Calculated properties

G₀W₀@r2SCAN run on rhombohedral CsGeCl3 (space group R3m), on the r2SCAN+rVV10 structure finished: calculated band gap E_g = 3.4 eV
B3LYP run on rhodochrosite (manganese(II) carbonate) (space group R-3c) finished: E_f = -1.8 eV atom⁻¹ [measured: formation enthalpy -889.3 kJ/mol (rhodochrosite, 298 K)]
PBE0 run on tetragonal Zr2Co (space group I4/mcm) (remark: in its own antiferromagnetic order) finished: magnetic moment = 0.0 μ_B/atom
BLYP run on rock-salt CsF (space group Fm-3m) finished: E_f = -2.7 eV atom⁻¹ [measured: formation enthalpy -565.3 kJ/mol (NaCl type, 298 K)]